Computed values

A two-dimensional crystal of ordered MoS0.5Se1.5 was studied in HSE06@PBE, where its calculated band gap equals 2.08 eV.
rhombohedral ordered Ga0.5Al0.5As0.5Sb0.5 (R3m) (+1% axial strain in the [0001] direction) was studied in PBEsol, where its strain energy Es equals 0.824 meV atom⁻¹ and its axial stress under uniaxial loading (tensile positive) equals 1.086 GPa.
Within PBEsol, rhombohedral Hf3TiC3N (R3m) (-0.5% (0001) biaxial strain) is found to have a D(E) averaged from about 0.2 eV below to about 0.2 eV above EF of 0.194 states/eV per atom, a strain energy Es of 1.095 meV atom⁻¹ and an avg. in-plane stress (+ = tension) of -2.935 GPa.
orthorhombic Co5PtFeMn (Pmmm) (-3.6% axial strain in the [001] direction) was studied in SevenNet-0 (machine-learned potential), where its strain energy Es equals 7.935 meV atom⁻¹ and its axial stress under uniaxial loading (tensile positive) equals -6.310 GPa.